Simulation summary

According to r2SCAN, a sheet of BN (P-6m2) (3 layers) has an electron effective mass m* of 0.49 m0.

According to LDA, Cs2PtCl5F (I4mm) has an electron effective mass m* of 0.75 m0.